Computed values

With r2SCAN+U, we obtain for Na₂MnSnO₄ [P2/c, no. 13] a maximum atomic magnetic moment μ_max of 4.24 μB, a saturation magnetization of 0.00 T and a ferromagnetic stabilization energy relative to the lowest competing magnetic order of -15 meV per magnetic atom.
With r²SCAN, we obtain for Sr2Rh3Cu [R-3m] a density of 8.07 g/cm^3, an E_hull (compound itself excluded from the hull) of -6 meV/atom, a cohesive energy of 4.22 eV per atom and an electronic density of states at the Fermi level N(E_F) of 0.60 per eV per atom.
With r2SCAN+rVV10, we obtain for ZrFeP [Pnma] a surface energy of the most stable facet and termination of 2.01 J/m2.
With r²SCAN, we obtain for the (221) surface of Ho2MgGe2 [P4/mbm] an E_vac − E_F of 3.68 eV.
Calculations on Ca₅Al₂Si₂N₈ [Pbcn, no. 60] with r²SCAN yield a G of 82 GPa and an elastic modulus of 206 GPa.
Calculations on the CuScTe₂(100) surface [C2/m, no. 12] with r2SCAN+rVV10 yield a surface formation energy of 0.28 J/m2.
With r²SCAN, we obtain for the MgHg₂Cd₂Te₅(001) surface [I4̄m2, no. 119] (remark: may be polar) a surface formation energy of 0.93 J/m2.
With r²SCAN, we obtain for Zn₂SnGeN₄ [Pmn2₁, no. 31] a clamped-ion permittivity ε_∞ computed with the r2SCAN functional of 6.22.